Within rev-vdW-DF2, adsorbed CF₄ on Ir(100) (remark: this method missed its lab check) is found to have an adsorption energy (negative values indicate binding) of -0.15 eV and a formation energy referenced to gas-phase HF, CH₄ and H₂ of 2.36 eV.

A W vacancy in 2H-WS₂ (total spin moment of 2 μB in the -2 charge state and 1 μB in the -3 charge state) was studied in HISS (remark: the spin is unsure; an unsure charge correction), where its total mass-weighted distortion ΔQ (-2/-3) equals 1.03 amu^½ Å and its largest shift in atomic position between the relaxed -2 and -3 charge states equals 0.04 angstrom.

The band of the antisymmetric deformation of CH3 bonded to Mo and Si (mixed with the umbrella of CH3 bonded to Mo and Si; the lower in wavenumber of 2 such; one mode per cell) at the reacting site after the step SiHMe3 → SiMe3* + H* on pristine Mo(110) slab (1.1 nm² surface cell) was studied in r2SCAN+rVV10 (remark: not checked against measurements; the product may have lower forms), where its infrared intensity per cell for polarization perpendicular to the surface equals 0.0 km/mol.

The reaction O-H* + HfCl4 → O-HfCl3* + HCl (first ligand exchange) on chlorinated α-Al₂O₃(0001) with 5.1 terminal Cl and 5.1 bridging OH per nm² (cell area 1.37 nm²) was studied in transition-state theory on rev-vdW-DF2//r2SCAN+rVV10 (remark: r2SCAN+rVV10 missed its lab check on barriers), where its log10 reaction rate (s⁻¹ per free site, from the gas, 1 Torr, 100 °C) equals -21.3, its log10 reaction rate (s⁻¹ per free site, from the gas, 1 Torr, 200 °C) equals -16.7, its log10 reaction rate (s⁻¹ per free site, from the gas, 1 Torr, 300 °C) equals -13.7, its log10 reaction rate (s⁻¹ per free site, from the gas, 1 Torr, 400 °C) equals -11.6, its base-10 log of the elementary-step rate constant, in s⁻¹, from the adsorbed initial state at 100 °C equals -12.0 and its base-10 log of the elementary-step rate constant, in s⁻¹, from the adsorbed initial state at 200 °C equals -6.9.

A Na-for-Ga substitution in zinc-blende GaAs (minimum-energy configuration at every charge state) was studied in DFT-HSE06, where its (-/2-) charge transition level above the VBM equals 0.51 eV, its pressure derivative of the (-1/-2) level position above the valence-band maximum equals 8 meV/GPa and its pressure coefficient of EC − ε(-1/-2) equals 109 meV/GPa.

An O atom (bonded to 1 Si at 1.59 Å and 1 Ga at 1.81 Å with an angle of 125°; 4.3 Å from the defect's centre; 1.0 Å into the amorphous SiO2 from the interface at the Ga face (0001) of GaN) at an N vacancy with added O (charge -1; 1.4 Å into the GaN from the interface at the Ga face (0001) of GaN) in a stack of SiO₂ on polar GaN surfaces was studied in PBEsol ΔSCF on HSE06 geometries (remark: atoms' shifts narrowly missed their lab check; one small model of the interface), where its ΔEB(O 1s) relative to the same atom in the defect-free system equals -1.33 eV, its initial-state contribution to the O 1s core-level shift relative to the same atom without the defect equals -1.60 eV and its final-state contribution to the O 1s core-level shift relative to the same atom without the defect equals 0.27 eV.

Within optB88-vdW//rev-vdW-DF2, the reaction SiHI2* → SiI2* + H* on Si/Ti-terminated Ti5Si3(0001) (remark: the same calculation in rev-vdW-DF2 missed its lab check; the program warned about an electronic state) is found to have an activation barrier relative to the adsorbed reactant of 0.32 eV.

amorphous indium gallium zinc oxide (In:Ga:Zn = 10:1:1 in atomic ratio) with interstitial oxygen (site average) was studied in HISS + transition-state theory with r2SCAN prefactors (remark: a learned potential made the glass; not checked against measurements; it may sooner change its charge at most sites; a lower hop is often missed), where its decimal logarithm of the per-second rate at which the extra oxide ion moves on over the lowest barrier, charge -2, at 100 °C equals 0.2, its decimal logarithm of the per-second rate at which the extra oxide ion moves on over the lowest barrier, charge -2, at 250 °C equals 3.9 and its decimal logarithm of the per-second rate at which the extra oxide ion moves on over the lowest barrier, charge -2, at 400 °C equals 5.9.